Calculated properties

crystal  symmetry  case  functional  E_form [eV/atom]  experiment
Ag2SnTeSe2  Cc  -  r2SCAN+rVV10  -0.21  -
tetraboron carbide  Cm  -  r2SCAN+rVV10  -0.13  B4C (R-3m): formation enthalpy -17.1 kcal/mol (298 K)
Cu2HgSiSe2S2  C2  -  r2SCAN+rVV10  -0.42  -
HfTi3  P6/mmm  treated as non-magnetic  r²SCAN  0.00  -